First-principles data

[DFT-HSE06] tetragonal Sc4BBi2 (space group I4/mmm, No. 139), (001) face, thickness t = 15.0 Å: DOS near E_F (about ±0.2 eV) = 0.634 states/eV per atom
[PET-OMat-S (machine-learned potential)] SrLaAg2Ge2 (space group P-3m1), neutral La interstitial, 24-atom cell, from the pure elements: E_form = 1.22 eV
[DFT-PBEsol] orthorhombic MnAu5Zn2 (space group Pbam, No. 55), neutral Mn-on-Zn antisite, 32 atoms per supercell, pure elements as reference: E_form = 0.57 eV
[DFT-PBEsol] CaPd3Ti4O12 (space group Im-3), Ta substituting for Ti, 1 in 8: calculated widest gap in the density of states around E_F = 0.577 eV, calculated HOMO-LUMO gap = 0.000 eV